Within transition-state theory on optB88-vdW//r2SCAN+rVV10, thiophene adsorbed on amorphous SiO$_2$ with 4.1×10¹⁴ OH/cm² (1.45 nm² cell, gas at 10 Pa) (remark: not checked against measurements; one patch of a glass that a learned potential made; the reference surface relaxed to a lower form; the slab has a lower form) is found to have a log10 of the equilibrium fractional coverage by the intact molecule at 250 °C, ignoring reactions of -4.5.